Computed values

DFT-PBEsol gives Mg₈Au₃Sn₂ [Cmmm, #65] a volume of 22.1 Å³ per atom. OFR2 gives CaVCrB6 [Imm2] a volume of 9.4 Å³ per atom. DFT-PBEsol predicts that NbTl₂F₄ [Fmmm, #69] has a volume of 24.0 Å³ per atom. hybrid DFT (HSE06) gives Ti₂Mn₂Co₂SnGe [P4̄m2, #115] a volume of 12.7 Å³ per atom. DFT-PBEsol predicts that VMo6 [C2/m] has a volume of 14.9 Å³ per atom. DFT (r2SCAN) gives Pt₂AgGe [C2/m, #12] a volume of 16.1 Å³ per atom. SevenNet-0 (machine-learned potential) predicts that V₉Ir [C2/m, #12] has a volume of 13.4 Å³ per atom. DFT (r2SCAN) predicts that AuAlS₂ [R3̄m, #166] has a volume of 19.4 Å³ per atom. PET-OMAD-S (machine-learned potential) gives Ag₂ClI [I4̄2d, #122] a volume of 29.4 Å³ per atom. DFT-PBEsol gives Cs2RbNbOF5 [I4mm] a volume of 20.5 Å³ per atom. SevenNet-l3i5+D3(BJ) (machine-learned potential) predicts that TiSiO4 [P63mc] has a volume of 20.8 Å³ per atom. PET-MAD-S 1.6 (machine-learned potential) gives CuTeSe [P213] a volume of 21.8 Å³ per atom. DFT-PBEsol predicts that NdCo₂As₂ [I4/mmm, #139] has a volume of 15.9 Å³ per atom. HSE12s predicts that Ti3RhCo5Ir3 [P2/m] has a volume of 12.4 Å³ per atom. DFT (r2SCAN) predicts that Sc₃Te₄ [C2/m, #12] has a volume of 29.0 Å³ per atom. DFT (r2SCAN) predicts that ZrTi₃Co₄Ni₄Zn₄ [I222, #23] has a volume of 12.5 Å³ per atom.